{"compound": "amorphous SiO2 with 4.1 OH per nm²", "system": "dichlorobis(cyclopentadienyl)hafnium adsorbed on a full inhibitor layer of (dimethylamino)trimethylsilane (bound by SiMe3(NMe2) + H* → SiC3H9* + C2H7N; 2.8 per nm²), 1.45 nm² cell, gas at 10 Pa", "method": "transition-state theory on optB88-vdW//r²SCAN+rVV10", "remark": "not checked against measurements; one patch of a glass that a learned potential made; the slab has a lower form; with estimated vibrations", "log10 of the equilibrium fractional coverage by the intact molecule, ignoring reactions (250 °C)": -6.5}
{"compound": "(-111) facet of monoclinic HfO2 bearing 2.3 terminal and 6.9 bridging chlorine atoms per square nanometer", "system": "HfCl4 adsorbed, 1.31 nm² cell, gas at 10 Pa", "method": "transition-state theory on optB88-vdW//r²SCAN+rVV10", "remark": "not checked against measurements; includes the strain of a crowded layer", "log10 of the equilibrium fractional coverage by the intact molecule, ignoring reactions (250 °C)": -7.4}
{"compound": "amorphous Si3N4 with 4.3 NH2 and 4.3 NH per nm²", "system": "(1-ethyl-1,4-cyclohexadiene)(ethylbenzene)ruthenium adsorbed, 1.16 nm² cell, gas at 10 Pa", "method": "transition-state theory on optB88-vdW//r²SCAN+rVV10", "remark": "not checked against measurements; crowded by its periodic images; one patch of a glass that a learned potential made; the slab has a lower form", "log10 of the equilibrium fractional coverage by the intact molecule, ignoring reactions (250 °C)": -3.8}
{"compound": "clean W(110)", "system": "HfCl4 adsorbed on a full inhibitor layer of iodoethane (bound by EtI → C2H4* + I* + ½ H2; 2.7 per nm²), less one molecule per cell,, 1.48 nm² cell, gas at 10 Pa", "method": "transition-state theory on optB88-vdW//r²SCAN+rVV10", "remark": "not checked against measurements; the inhibitors move aside, over an unknown barrier; the reference layer relaxed to a lower form; with estimated vibrations", "log10 of the equilibrium fractional coverage by the intact molecule, ignoring reactions (250 °C)": -0.1}
{"compound": "Cu2O(100) with 5.6 bridging OH per nm² (a model of copper's native oxide)", "system": "bis(ethylcyclopentadienyl)ruthenium adsorbed on a full inhibitor layer of bis(dimethylamino)dimethylsilane (bound by SiMe2(NMe2)2 + H* → SiC4H12N* + C2H7N; 1.4 per nm²), 1.43 nm² cell, gas at 10 Pa", "method": "transition-state theory on HSE06-D3(BJ)//r²SCAN+rVV10", "remark": "not checked against measurements; with estimated vibrations", "log10 of the equilibrium fractional coverage by the intact molecule, ignoring reactions (250 °C)": -6.3}
{"compound": "Co(0001) surface with a full monolayer of hydrogen adsorbed at fcc sites", "system": "HfCl4 adsorbed, 0.84 nm² cell, gas at 10 Pa", "method": "transition-state theory on optB88-vdW//r²SCAN+rVV10", "remark": "not checked against measurements; another reaction may be faster", "log10 of the equilibrium fractional coverage by the intact molecule, ignoring reactions (250 °C)": -7.7}
{"compound": "a-Al2O3 slab with 7.2 surface OH per nm²", "system": "dicarbonyl(methylcyclopentadienyl)(nitrosyl)molybdenum adsorbed on a full inhibitor layer of aniline (bound by aniline + OH* → C6H6N* + H2O; 4.5 per nm²), less one molecule per cell,, 1.11 nm² cell, gas at 10 Pa", "method": "transition-state theory on HSE06-D3(BJ)//r²SCAN+rVV10", "remark": "not checked against measurements; one patch of a glass that a learned potential made; the slab has a lower form; with estimated vibrations", "log10 of the equilibrium fractional coverage by the intact molecule, ignoring reactions (250 °C)": -8.3}
{"compound": "clean Ru(0001)", "system": "RuO4 adsorbed, 1.01 nm² cell, gas at 10 Pa", "method": "transition-state theory on optB88-vdW//r²SCAN+rVV10", "remark": "not checked against measurements; a lower, reacted state exists", "log10 of the equilibrium fractional coverage by the intact molecule, ignoring reactions (250 °C)": 0.0}
{"compound": "bare Cu(111)", "system": "bis(ethylcyclopentadienyl)ruthenium adsorbed on a full inhibitor layer of ethanethiol (bound by EtSH → C2H5S* + ½ H2; 6.1 per nm²), 1.48 nm² cell, gas at 10 Pa", "method": "transition-state theory on rev-vdW-DF2//r²SCAN+rVV10", "remark": "not checked against measurements; with estimated vibrations", "log10 of the equilibrium fractional coverage by the intact molecule, ignoring reactions (250 °C)": -11.4}
{"compound": "amorphous WO3 with 4.1 OH per nm² (a model of tungsten's native oxide)", "system": "MoO2Cl2 adsorbed on a full inhibitor layer of (dimethylamino)trimethylsilane (bound by SiMe3(NMe2) + H* → SiC3H9* + C2H7N; 2.7 per nm²), 1.46 nm² cell, gas at 10 Pa", "method": "transition-state theory on optB88-vdW//r²SCAN+rVV10", "remark": "not checked against measurements; one patch of a glass that a learned potential made; with estimated vibrations", "log10 of the equilibrium fractional coverage by the intact molecule, ignoring reactions (400 °C)": -9.4}
{"compound": "Si(100)-p(2×2) (bare surface, buckled dimers)", "system": "GeH4 adsorbed, 1.18 nm² cell, gas at 10 Pa", "method": "transition-state theory on optB88-vdW//r²SCAN+rVV10", "remark": "not checked against measurements", "log10 of the equilibrium fractional coverage by the intact molecule, ignoring reactions (250 °C)": -6.6}
{"compound": "clean TiN(100)", "system": "tricarbonyl(2,3-dimethylbutadiene)ruthenium adsorbed on a full inhibitor layer of ethanol (bound by EtOH → C2H5O* + ½ H2; 6.7 per nm²), less one molecule per cell,, 1.78 nm² cell, gas at 10 Pa", "method": "transition-state theory on r²SCAN+rVV10", "remark": "not checked against measurements; its electronic state is in doubt; with estimated vibrations", "log10 of the equilibrium fractional coverage by the intact molecule, ignoring reactions (250 °C)": -9.3}
{"compound": "OH-terminated disordered RuO2 layer on Ru(0001) at 3.8 OH/nm², modelling native ruthenium oxide", "system": "tetrakis(dimethylamido)hafnium adsorbed on a full inhibitor layer of aniline (bound by aniline + OH* → C6H6N* + H2O; 3.8 per nm²), less one molecule per cell,, 1.57 nm² cell, gas at 10 Pa", "method": "transition-state theory on rev-vdW-DF2//r²SCAN+rVV10", "remark": "not checked against measurements; its electronic state is in doubt; one patch of a glass that a learned potential made; with estimated vibrations", "log10 of the equilibrium fractional coverage by the intact molecule, ignoring reactions (250 °C)": -8.2}
{"compound": "bare Mo(110)", "system": "MoCl5 adsorbed on a full inhibitor layer of HCOOH (bound by HCOOH → CHO2* + ½ H2; 7.2 per nm²), 1.54 nm² cell, gas at 10 Pa", "method": "transition-state theory on optB88-vdW//r²SCAN+rVV10", "remark": "not checked against measurements; each molecule is taken to wait as the bound ion; the adsorbed precursor is ionized, so this holds only at about one per cell; with estimated vibrations", "log10 of the equilibrium fractional coverage by the intact molecule, ignoring reactions (400 °C)": -1.7}
{"compound": "amorphous TiO2 with 4.1 OH per nm²", "system": "tricarbonyl(trimethylenemethane)ruthenium adsorbed on a full inhibitor layer of butanethiol (bound by BuSH + OH* → C4H9S* + H2O; 2.7 per nm²), less one molecule per cell,, 1.46 nm² cell, gas at 10 Pa", "method": "transition-state theory on rev-vdW-DF2//r²SCAN+rVV10", "remark": "not checked against measurements; one patch of a glass that a learned potential made; with estimated vibrations", "log10 of the equilibrium fractional coverage by the intact molecule, ignoring reactions (250 °C)": -9.4}